DFT results

NiN2Se2 [C2/m] by HSE06 + spin-orbit coupling → Seebeck coefficient S of the undoped material at 300 K 64 uV/K
Cu2ZnGeTe2S2 [C2] by r²SCAN → Ge rms displacement from equilibrium along a, ⟨u_a²⟩^(1/2), at 298 K 0.090 Å, √⟨u_b²⟩ of Ge at 298 K 0.092 Å, root-mean-square displacement of germanium along the c axis at 298 K 0.093 Å, Te rms displacement from equilibrium along a, ⟨u_a²⟩^(1/2), at 298 K 0.096 Å, √⟨u_b²⟩ of Te at 298 K 0.096 Å, root-mean-square displacement of tellurium along the c axis at 298 K 0.096 Å
rhombohedral GeTe(11-20) with a TaSb₂(10-1) overlayer by r2SCAN+rVV10 with HSE06 band edges (remark: this method failed a lab check: a barrier's change between two metals on one substrate) → p-type barrier height -0.14 eV
K₂ScSi₄O₁₀F [No. 87], at 300 K by r²SCAN → lattice component of thermal conductivity (κl) 2.0 W/mK, lattice thermal conductivity κl in the absence of isotopic disorder 2.0 W/mK, lattice thermal conductivity at a crystallite size of 100 nm 1.8 W/mK, lattice contribution to the thermal diffusivity 0.99 mm²/s, heat-capacity-weighted phonon–phonon linewidth in per cent of frequency 2.8
CoPS [Pbca], holes by r2SCAN + spin-orbit coupling (remark: The undoped crystal's own electrons and holes change the coefficient by 10 μV/K or more up to 10¹⁸ per cm³ at 900 K, and the second set's often at heavier doping and lower temperature too. Those values hang on the gap, and on giving electrons and holes the same relaxation time. r2SCAN usually makes a gap too narrow. HSE06 gives these bands a gap of 1.88 eV) → largest ratio of power factor to scattering time at 600 K 32 ×10¹⁰ W/(m K² s), largest ratio of power factor to scattering time at 900 K 48 ×10¹⁰ W/(m K² s)
SrAuF4 [I4/mcm], 197Au Mössbauer spectrum by r²SCAN → QS(Au) -0.26 mm/s, zz component of the Au electric-field-gradient tensor in its principal axis system -2.41 ×10²¹ V/m², (Vxx − Vyy)/Vzz at the Au site 0.48
perovskite LaTmO₃, La-on-Tm antisite (LaTm), in the growth that favours it most by r2SCAN with HSE06 band edges (remark: further charges may be stable) → formation energy with the Fermi level at midgap 0.99 eV
Ag₃SbSe₂S₂ [No. 5] by r2SCAN+rVV10 → Se rms displacement from equilibrium along a, ⟨u_a²⟩^(1/2), at 298 K 0.147 Å, √⟨u_b²⟩ of Se at 298 K 0.145 Å, root-mean-square displacement of selenium along the c axis at 298 K 0.136 Å, S rms displacement from equilibrium along a, ⟨u_a²⟩^(1/2), at 298 K 0.136 Å, √⟨u_b²⟩ of S at 298 K 0.134 Å, root-mean-square displacement of sulfur along the c axis at 298 K 0.129 Å